* Ag$_6$InSn [P4/mmm], -3% biaxial strain in the (001) plane: MACE-MPA-0 (machine-learned potential) E$_{strain}$ 7.066 meV per atom, half-trace of the in-plane stress tensor (compression negative) -2.177 GPa
* In3Al3AsSb5 [Pmm2], +2% biaxial strain in the (001) plane: r2SCAN E$_{strain}$ 5.706 meV per atom, half-trace of the in-plane stress tensor (compression negative) 1.449 GPa
* cuprite Cu$_2$O, +2% biaxial strain in the (111) plane: PBE+D3(BJ) (remark: doubtful: it includes the strain energy of another functional's geometry) E$_{strain}$ 1.575 meV per atom
* InGa3Se2S2 [P3m1], +3.6% biaxial strain in the (0001) plane: PBE+D3(BJ) E$_{strain}$ 18.83 meV per atom, half-trace of the in-plane stress tensor (compression negative) 3.349 GPa
* O3-NaCoO2 [R-3m], +0.8% uniaxial strain along [1-100]: PET-OMAD-S+D3(BJ) (machine-learned potential) E$_{strain}$ 0.487 meV per atom, stress along the uniaxial loading direction (positive for tension) 2.154 GPa
* Pb$_3$Zr$_2$TiO$_9$ [Amm2], -3% biaxial strain in the (100) plane: PBE E$_{strain}$ 16.20 meV per atom, half-trace of the in-plane stress tensor (compression negative) -6.740 GPa
* CdHgSSe [P3m1], -3% biaxial strain in the (0001) plane: Stillinger-Weber (force field) E$_{strain}$ 17.87 meV per atom, half-trace of the in-plane stress tensor (compression negative) -3.721 GPa
* BiVC$_2$ [P6$_3$mc], +1.2% biaxial strain in the (0001) plane: LDA E$_{strain}$ 4.597 meV per atom, half-trace of the in-plane stress tensor (compression negative) 3.630 GPa
* InGa2AlAs4 [P-4m2], -3.6% uniaxial strain along [100], other dimensions held: PET-OMAD-S+D3(BJ) (machine-learned potential) E$_{strain}$ 11.67 meV per atom, stress along the uniaxial loading direction (positive for tension) -4.596 GPa
* BaAg$_2$TiSe$_4$ [I222], -1% biaxial strain in the (010) plane: PBE E$_{strain}$ 0.769 meV per atom, half-trace of the in-plane stress tensor (compression negative) -0.445 GPa
* HfZrS$_2$Se$_2$, two-dimensional crystal, -1.5% biaxial strain in its plane: PBE E$_{strain}$ 5.030 meV per atom, avg. in-plane σ$_{2D}$ (tension > 0) -1.366 N/m
* cubic Rb$_3$Bi, +1.6% uniaxial strain along [110]: PET-OMAD-S (machine-learned potential) E$_{strain}$ -0.228 meV per atom, stress along the uniaxial loading direction (positive for tension) 0.052 GPa
* Si$_5$GeSb$_8$ [Pm], +1% uniaxial strain along [100]: PBEsol E$_{strain}$ 0.344 meV per atom, stress along the uniaxial loading direction (positive for tension) 0.349 GPa
* In$_4$Ga$_2$Sb$_3$As$_3$ [P-4m2], +2% uniaxial strain along [110]: PBE E$_{strain}$ 1.486 meV per atom, stress along the uniaxial loading direction (positive for tension) 0.863 GPa
* RbAuSe [Cmcm], +0.8% biaxial strain in the (100) plane: PET-OMat-S (machine-learned potential) (remark: doubtful: it relaxed to a cell whose proportions differ from the given one's by over 8%) E$_{strain}$ 0.384 meV per atom, half-trace of the in-plane stress tensor (compression negative) 0.204 GPa
* WMoSe$_4$ [P-3m1], +4.5% biaxial strain in the (0001) plane: PET-OMAD-S+D3(BJ) (machine-learned potential) E$_{strain}$ 53.57 meV per atom, half-trace of the in-plane stress tensor (compression negative) 9.493 GPa